Computed values

rhombohedral NbOCl [R3m, rhombohedral] | r²SCAN+rVV10 | cell volume per atom 15.0 A^3/atom
cubic Fe<sub>3</sub>Pt [Fm-3m, cubic] | r²SCAN | volumetric mass density 11.61 g/cc | E<sub>compound</sub> − E<sub>competing</sub> phases 27 meV per atom | crystal binding energy relative to isolated atoms 5.09 eV/atom | density of states at the Fermi level 0.58 per eV per atom
trigonal Ag<sub>2</sub>Sn [P-3m1, trigonal] | r²SCAN+rVV10 | volumetric mass density 9.33 g/cc | E<sub>compound</sub> − E<sub>competing</sub> phases 117 meV per atom | crystal binding energy relative to isolated atoms 3.15 eV/atom | density of states at the Fermi level 0.30 per eV per atom
TiWRe2 [Fm-3m] | r²SCAN | rigidity modulus 159 GPa | Young's modulus of elasticity 407 GPa